Calculated properties

[transition-state theory on r²SCAN+rVV10] clean TiN (100) facet, reaction Ru(chd)(CO)3 → Ru(chd)(CO)2* + CO* (Ru(chd)(CO)3 = tricarbonyl(1,3-cyclohexadiene)ruthenium) at a full inhibitor layer of aniline (bound by aniline → C6H6N* + ½ H2; 4.5 per nm²), 1.78 nm² periodic slab, gas held at 10 Pa (remark: not checked against measurements; from a constrained structure, not a true saddle; with estimated vibrations): Arrhenius activation energy of the reaction from the adsorbed state (250 °C) = 4.47 eV, log10 of the prefactor of the reaction from the adsorbed state in s⁻¹ (250 °C) = 11.3, log10 of the rate constant of the reaction from the adsorbed state in s⁻¹ (250 °C) = -31.7, log10 of the reaction probability per collision (250 °C) = -46.0
[optB88-vdW//r²SCAN+rVV10] bare Cu(111), tricarbonyl(trimethylenemethane)ruthenium adsorbed on a full inhibitor layer of isopropanol (bound by iPrOH → C3H7O* + ½ H2; 3.4 per nm²), less one molecule per cell,, 1.48 nm² cell (remark: not checked against measurements; it binds more strongly between the inhibitors; the inhibitors move aside, over an unknown barrier): molecular adsorption energy (negative if bound) = 0.03 eV